With DFT (r2SCAN), we obtain for Ru2Bi5O12 [C2/m, #12] a shear modulus of 44 GPa and a Young's modulus (Y) of 118 GPa.
Calculations on In2MgGeN4 [Pc, #7] with r2SCAN+rVV10 yield a shear modulus of 72 GPa and a Young's modulus (Y) of 186 GPa.
With DFT (r2SCAN), we obtain for double perovskite TaLa2NaO6 a shear modulus of 56 GPa and a Young's modulus (Y) of 143 GPa.
Calculations on BiCeSrKO6 [P-1, #2] with DFT (r2SCAN) yield a shear modulus of 59 GPa and a Young's modulus (Y) of 151 GPa.
Calculations on Li4F3 [R-3m, #166] with r2SCAN+D4 yield a shear modulus of 26 GPa and a Young's modulus (Y) of 68 GPa.
With r2SCAN+rVV10, we obtain for Tl3VO4 (thallium(I) orthovanadate) [Imm2, #44] a shear modulus of 14 GPa and a Young's modulus (Y) of 36 GPa.
Calculations on Tb4TeSe3 [P6_3/mmc, #194] with r2SCAN+rVV10 yield a shear modulus of 37 GPa and a Young's modulus (Y) of 97 GPa.
With r2SCAN+rVV10, we obtain for K2Ca2C3O9 [R3, #146] a shear modulus of 20 GPa and a Young's modulus (Y) of 53 GPa.
Calculations on La3Hg [P63/mmc] with DFT (PBEsol) yield a shear modulus of 12 GPa and a Young's modulus (Y) of 34 GPa.
Calculations on CdNaKO2 [C2/m, #12] with DFT (r2SCAN) yield a shear modulus of 22 GPa and a Young's modulus (Y) of 54 GPa.
Calculations on Tl4Sb [P4/mcc, #124] with r2SCAN+rVV10 yield a shear modulus of 6 GPa and a Young's modulus (Y) of 18 GPa.
With DFT (r2SCAN), we obtain for Ca3Ni6Ge2 [Im-3m] a shear modulus of 54 GPa and a Young's modulus (Y) of 136 GPa.
With DFT (r2SCAN), we obtain for Ga3Cu12Ge [Pmm2, #25] a shear modulus of 51 GPa and a Young's modulus (Y) of 137 GPa.
With DFT (PBEsol), we obtain for DyRh3B [Pm-3m] a shear modulus of 97 GPa and a Young's modulus (Y) of 251 GPa.
With DFT (r2SCAN), we obtain for Zr2InS4 [P2/m, #10] a shear modulus of 19 GPa and a Young's modulus (Y) of 47 GPa.
With DFT (r2SCAN), we obtain for Cs2AgNbS4 [Fddd] a shear modulus of 8 GPa and a Young's modulus (Y) of 20 GPa.